DFT results

[HSE12s] BaCaCdPAs (110) surface (Cmc2₁), 12.7 Å film: calculated band gap = 1.34 eV
[LDA] TiCo (001) surface (Cmcm), 4.0 Å film: calculated band gap = 0.00 eV [measured: bulk TiCo (Pm-3m): band gap = 0 eV (a metal, no gap)]